BeIn2Te4 [I-4] by Meep, on r2SCAN with the gap of HSE06 => wire-grid polarizer extinction ratio at 248 nm 42.5 dB, TM transmittance of the wire-grid polarizer at 248 nm 41 %